Simulation summary

| Crystal | Symmetry | Theory | Result |
|---|---|---|---|
| RbYBe<sub>2</sub>Br<sub>8</sub> | R-3 | r2SCAN with spin–orbit coupling | valence-band spin-splitting energy 0.00 meV; valence-band spin-splitting coefficient α 0.00 eV Å; conduction band spin-splitting energy 0.00 meV; conduction-band spin-splitting coefficient α 0.00 eV Å |
| Cs<sub>2</sub>CdPdF<sub>6</sub> | I4/mmm | r2SCAN with spin–orbit coupling | valence-band spin-splitting energy 0.00 meV; valence-band spin-splitting coefficient α 0.00 eV Å; conduction band spin-splitting energy 0.00 meV; conduction-band spin-splitting coefficient α 0.00 eV Å |
| Zn<sub>3</sub>PI<sub>3</sub> | Pm | r2SCAN with spin–orbit coupling | valence-band spin-splitting energy 12 meV; valence-band spin-splitting coefficient α 0.36 eV Å; conduction band spin-splitting energy 0.00 meV; conduction-band spin-splitting coefficient α 0.22 eV Å |
| HgAuO<sub>2</sub> | P-1 | r2SCAN with spin–orbit coupling | valence-band spin-splitting energy 0.00 meV; valence-band spin-splitting coefficient α 0.00 eV Å; conduction band spin-splitting energy 0.00 meV; conduction-band spin-splitting coefficient α 0.00 eV Å |
| Sr<sub>11</sub>Cd<sub>6</sub>Sb<sub>12</sub> | C2/m | r2SCAN with spin–orbit coupling | valence-band spin-splitting energy 0.00 meV; valence-band spin-splitting coefficient α 0.00 eV Å; conduction band spin-splitting energy 0.00 meV; conduction-band spin-splitting coefficient α 0.00 eV Å |
| PbSbO<sub>2</sub>I | Cmcm | r2SCAN with spin–orbit coupling | valence-band spin-splitting energy 0.00 meV; valence-band spin-splitting coefficient α 0.00 eV Å; conduction band spin-splitting energy 0.00 meV; conduction-band spin-splitting coefficient α 0.00 eV Å |
| Li<sub>3</sub>Y<sub>3</sub>HfS<sub>8</sub> | R-3m | r2SCAN with spin–orbit coupling | valence-band spin-splitting energy 0.00 meV; valence-band spin-splitting coefficient α 0.00 eV Å; conduction band spin-splitting energy 0.00 meV; conduction-band spin-splitting coefficient α 0.00 eV Å |
| Rb<sub>2</sub>KNa<sub>3</sub>Br<sub>6</sub> | C2/m | r2SCAN with spin–orbit coupling | valence-band spin-splitting energy 0.00 meV; valence-band spin-splitting coefficient α 0.00 eV Å; conduction band spin-splitting energy 0.00 meV; conduction-band spin-splitting coefficient α 0.00 eV Å |
| Cs<sub>2</sub>TlInF<sub>6</sub> | Fm-3m | r2SCAN with spin–orbit coupling | valence-band spin-splitting energy 0.00 meV; valence-band spin-splitting coefficient α 0.00 eV Å; conduction band spin-splitting energy 0.00 meV; conduction-band spin-splitting coefficient α 0.00 eV Å |
| La<sub>2</sub>CF<sub>2</sub> | P-3m1 | r2SCAN with spin–orbit coupling | valence-band spin-splitting energy 0.00 meV; valence-band spin-splitting coefficient α 0.00 eV Å; conduction band spin-splitting energy 0.00 meV; conduction-band spin-splitting coefficient α 0.00 eV Å |
| BaSiB<sub>2</sub>Se<sub>6</sub> | P1 | r2SCAN with spin–orbit coupling | valence-band spin-splitting energy 9 meV; valence-band spin-splitting coefficient α 0.20 eV Å; conduction band spin-splitting energy 0.00 meV; conduction-band spin-splitting coefficient α 0.07 eV Å |
| K3NpO4(OH)2·2H2O | P21/c | r2SCAN with spin–orbit coupling | valence-band spin-splitting energy 0.00 meV; valence-band spin-splitting coefficient α 0.00 eV Å; conduction band spin-splitting energy 0.00 meV; conduction-band spin-splitting coefficient α 0.00 eV Å |
| C6H8BKN4 | Cmc21 | r2SCAN with spin–orbit coupling | valence-band spin-splitting energy 0.00 meV; conduction band spin-splitting energy 0.00 meV |
| Na<sub>2</sub>LiScBr<sub>6</sub> | R3 | r2SCAN with spin–orbit coupling | valence-band spin-splitting energy 0.00 meV; conduction band spin-splitting energy 0.00 meV |
| C<sub>24</sub>H<sub>12</sub>I<sub>4</sub>N<sub>2</sub> | P-1 | r2SCAN with spin–orbit coupling | valence-band spin-splitting energy 0.00 meV; valence-band spin-splitting coefficient α 0.00 eV Å; conduction band spin-splitting energy 0.00 meV; conduction-band spin-splitting coefficient α 0.00 eV Å |
| YNbPt<sub>2</sub>Sn<sub>2</sub> | Pmn2<sub>1</sub> | r2SCAN with spin–orbit coupling | valence-band spin-splitting energy 0.00 meV; valence-band spin-splitting coefficient α 0.07 eV Å; conduction band spin-splitting energy 6 meV |
| InGa<sub>2</sub>Cl<sub>7</sub> | Pna2<sub>1</sub> | r2SCAN with spin–orbit coupling | valence-band spin-splitting energy 0.00 meV; conduction band spin-splitting energy 25 meV |
| apatite-type barium chloroarsenate | - | r2SCAN with spin–orbit coupling | valence-band spin-splitting energy 0.00 meV; valence-band spin-splitting coefficient α 0.00 eV Å; conduction band spin-splitting energy 0.00 meV; conduction-band spin-splitting coefficient α 0.00 eV Å |
| C<sub>10</sub>H<sub>11</sub>NO<sub>2</sub> | P-1 | r2SCAN with spin–orbit coupling | valence-band spin-splitting energy 0.00 meV; valence-band spin-splitting coefficient α 0.00 eV Å; conduction band spin-splitting energy 0.00 meV; conduction-band spin-splitting coefficient α 0.00 eV Å |
| Ag(C<sub>6</sub>H<sub>6</sub>N<sub>4</sub>)(PF<sub>6</sub>) | P-1 | r2SCAN with spin–orbit coupling | valence-band spin-splitting energy 0.00 meV; valence-band spin-splitting coefficient α 0.00 eV Å; conduction band spin-splitting energy 0.00 meV; conduction-band spin-splitting coefficient α 0.00 eV Å |
| Tl<sub>4</sub>Zn<sub>3</sub>F<sub>10</sub> | I4/mmm | r2SCAN with spin–orbit coupling | valence-band spin-splitting energy 0.00 meV; valence-band spin-splitting coefficient α 0.00 eV Å; conduction band spin-splitting energy 0.00 meV; conduction-band spin-splitting coefficient α 0.00 eV Å |
| BaBS<sub>3</sub> | P1 | r2SCAN with spin–orbit coupling | valence-band spin-splitting energy 0.00 meV; conduction band spin-splitting energy 0.00 meV |
| C<sub>7</sub>H<sub>6</sub>N<sub>4</sub> | P2<sub>1</sub>/c | r2SCAN with spin–orbit coupling | valence-band spin-splitting energy 0.00 meV; valence-band spin-splitting coefficient α 0.00 eV Å; conduction band spin-splitting energy 0.00 meV; conduction-band spin-splitting coefficient α 0.00 eV Å |
| Ba<sub>2</sub>TeS<sub>4</sub> | P2<sub>1</sub>/m | r2SCAN with spin–orbit coupling | valence-band spin-splitting energy 0.00 meV; valence-band spin-splitting coefficient α 0.00 eV Å; conduction band spin-splitting energy 0.00 meV; conduction-band spin-splitting coefficient α 0.00 eV Å |
| Ra<sub>2</sub>In<sub>2</sub>O<sub>5</sub> | Ima2 | r2SCAN with spin–orbit coupling | valence-band spin-splitting energy 0.00 meV; conduction band spin-splitting energy 0.00 meV |
| Sr<sub>2</sub>CuO<sub>2</sub>I | R-3m | r2SCAN with spin–orbit coupling | valence-band spin-splitting energy 0.00 meV; valence-band spin-splitting coefficient α 0.00 eV Å; conduction band spin-splitting energy 0.00 meV; conduction-band spin-splitting coefficient α 0.00 eV Å |
| (SOF3)(AsF6) | Pnma | r2SCAN with spin–orbit coupling | valence-band spin-splitting energy 0.00 meV; valence-band spin-splitting coefficient α 0.00 eV Å; conduction band spin-splitting energy 0.00 meV; conduction-band spin-splitting coefficient α 0.00 eV Å |
| lutetium trifluoride | P-3m1 | r2SCAN with spin–orbit coupling | valence-band spin-splitting energy 0.00 meV; valence-band spin-splitting coefficient α 0.00 eV Å; conduction band spin-splitting energy 0.00 meV; conduction-band spin-splitting coefficient α 0.00 eV Å |
| Au2(Se2O5)(SeO3)2 | C2/c | r2SCAN with spin–orbit coupling | valence-band spin-splitting energy 0.00 meV; valence-band spin-splitting coefficient α 0.00 eV Å; conduction band spin-splitting energy 0.00 meV; conduction-band spin-splitting coefficient α 0.00 eV Å |
| TlAgAu<sub>2</sub>F<sub>8</sub> | I-4 | r2SCAN with spin–orbit coupling | valence-band spin-splitting energy 12 meV; conduction band spin-splitting energy 2 meV |
| Ca3Si2O7 | Ima2 | r2SCAN with spin–orbit coupling | valence-band spin-splitting energy 1 meV; conduction band spin-splitting energy 0.00 meV |
| BaMgS2 | Pnma | r2SCAN with spin–orbit coupling | valence-band spin-splitting energy 0.00 meV; valence-band spin-splitting coefficient α 0.00 eV Å; conduction band spin-splitting energy 0.00 meV; conduction-band spin-splitting coefficient α 0.00 eV Å |